Q: What does HSE give for Ti on Ga's site in zinc-blende GaAs (F-43m) (charge 0, spin 1/2, about D2d symmetry)?
A: The total spin population on the As atoms is -0.04 electrons, the total spin population on the Ga atoms is 0.04 electrons and the total spin population on the Ti atoms is 1.00 electrons.

Q: What does PBEsol on HSE06 geometries give for an arsenic atom occupying a gallium lattice site in monoclinic Ga2O3 (S = 1/2 center of charge +1 and roughly Cs symmetry, on the Ga site coordinated by 4 O at 1.84 Å on average) (remark: this charge is never the stable one)?
A: The total spin population on the As atoms is 0.29 electrons, the total spin population on the Ga atoms is 0.06 electrons and the total spin population on the O atoms is 0.65 electrons.

Q: What does HSE give for an arsenic atom occupying a silicon lattice site adjacent to a scandium atom occupying a silicon lattice site in 4H-SiC (4H, charge state +1, S = 1/2, hexagonal and quasi-cubic Si sites, approximately Cs symmetry)?
A: The total spin population on the As atoms is 0.00 electrons, the total spin population on the C atoms is 0.87 electrons, the total spin population on the Sc atoms is 0.10 electrons and the total spin population on the Si atoms is 0.03 electrons.

Task: estimate the r2SCAN on HSE06 geometries result for an arsenic atom occupying a silicon lattice site adjacent to a tin atom occupying a silicon lattice site in α-quartz SiO2 (q = 0, S = 1/2, approximately C1 symmetry) (remark: this charge is never the stable one).
Answer: total spin population on the As atoms 0.42 electrons, total spin population on the O atoms 0.56 electrons, total spin population on the Si atoms 0.02 electrons and total spin population on the Sn atoms 0.00 electrons